Simulation summary

S substituting for Al at the Al3Sc(111)/N-terminated WC-type TaN(0001) coincidence interface, preferred site, area per solute 0.87 nm², surface cell ratio 1:4, relative rotation 0°, residual TaN strain -1.6% / -1.6% / r2SCAN (remark: an idealized interface, with no sites tried inside the TaN) / shortest S-Al distance from the solute: 2.37 Å / shortest S-Sc distance from the solute: 2.45 Å / shortest S-N distance from the solute: 2.76 Å / Bader charge of the S solute: -1.65 e / Voronoi volume of the S solute: 15.0 Å³
S substituting for Al at the coincidence interface of Al3Sc(111) with N-terminated TiN(111), most stable site, one solute atom per 0.87 nm², matched at 1:4 surface cells, rotated by 0°, TiN strained by -3.4% and -3.4% / r2SCAN (remark: an idealized interface, with no sites tried inside the TiN) / shortest S-Al distance from the solute: 2.37 Å / shortest S-Sc distance from the solute: 2.45 Å / shortest S-N distance from the solute: 2.77 Å / Bader charge of the S solute: -1.66 e / Hirshfeld magnetic moment of the S solute: 0.00 μB / Voronoi volume of the S solute: 15.0 Å³
S substituting for Al at the metastable form of the coincidence interface of Al-terminated θ-CuAl2(001) with N-terminated WC-type TaN(0001), preferred site, area per solute 1.08 nm², surface cell ratio 3:15, relative rotation 15°, residual TaN strain 0.1% / -3.7% / r2SCAN (remark: an idealized interface, with no sites tried inside the TaN; the clean interface may be only metastable; a lower structure may exist) / shortest S-Al distance from the solute: 2.32 Å / shortest S-Cu distance from the solute: 2.34 Å / shortest S-N distance from the solute: 3.13 Å / Voronoi volume of the S solute: 15.7 Å³
S replacing Cu at the (211) twin in θ CuAl2, solute at its minimum-energy site, area per solute 0.74 nm² / r2SCAN / shortest S-Al distance from the solute: 2.32 Å / Voronoi volume of the S solute: 15.8 Å³